First-principles data

crystal	symmetry	case	theory	remark	²⁹Si principal hyperfine coupling constant (smallest in magnitude) [MHz]	²⁹Si A-tensor principal component of second-largest magnitude [MHz]	largest-magnitude principal component of A(²⁹Si) [MHz]
diamond cubic Si	Fd-3m	interstitial Nb, charge 0, spin 1/2, about C3v symmetry, nucleus: Si with 4 Si at 2.35 to 2.36 Å, 6.09 Å from the atom with the most spin, mean of 6 alike	hybrid DFT (HSE06)	sensitive to the k-mesh; the isotropic part lacks core polarization	-6.08	-6.19	-7.60